Simulation summary

cubic Nd4Os6O19 (I23) by r2SCAN meta-GGA -> bulk modulus 120 GPa
La4VOSe6 (P63mc) by r2SCAN meta-GGA -> bulk modulus 70 GPa
GdFe4P12 (Im-3) by r2SCAN meta-GGA -> bulk modulus 164 GPa
tetragonal Zr2NiCu3Si4 (P-4m2) by r2SCAN meta-GGA -> bulk modulus 163 GPa
Y3Rh4Zn (R-3m) by r2SCAN meta-GGA -> bulk modulus 125 GPa
monoclinic Ca2CrO3(PO4) (Cm) by r2SCAN+U -> bulk modulus 86 GPa
α-BaZr(PO4)2 (C2/m) by r2SCAN meta-GGA -> bulk modulus 61 GPa
tetragonal La2Pd9Bi (P4/mmm) by r2SCAN meta-GGA -> bulk modulus 125 GPa
cubic Th3Ni3Sn4 (I-43d) by r2SCAN meta-GGA -> bulk modulus 101 GPa
HoCo3Ga2 (P6/mmm) by r2SCAN meta-GGA -> bulk modulus 135 GPa
rhombohedral Ni3PtO6 (R3) by r2SCAN+U -> bulk modulus 195 GPa
cubic Na10YbSn12 (I-43m) by r2SCAN meta-GGA -> bulk modulus 24 GPa
L21 ScNi2Ga by r2SCAN meta-GGA -> bulk modulus 147 GPa
hexagonal ZrCoSn (P-62m) by r2SCAN meta-GGA -> bulk modulus 141 GPa
Sc2Se2S (C2/m) by r2SCAN meta-GGA -> bulk modulus 54 GPa
cubic ScMgIr2 (Fm-3m) by r2SCAN meta-GGA -> bulk modulus 169 GPa
triclinic Ba2As6O11 (P1) by r2SCAN meta-GGA -> bulk modulus 32 GPa
hexagonal ErZnGa (P6_3mc) by r2SCAN meta-GGA -> bulk modulus 85 GPa
C4H3O2N2I (P21) by r2SCAN+rVV10 -> bulk modulus 16 GPa
orthorhombic VCoRhPt (Pmmm) by r2SCAN meta-GGA -> bulk modulus 210 GPa
HgC4N2H4Cl2 (C2/m) by r2SCAN+rVV10 -> bulk modulus 21 GPa
trigonal V10Si6C (P-31m) by r2SCAN meta-GGA -> bulk modulus 214 GPa
cubic antiperovskite La3AlN by r2SCAN+rVV10 -> bulk modulus 71 GPa
NbCrNi6 (Pmm2) by r2SCAN meta-GGA -> bulk modulus 212 GPa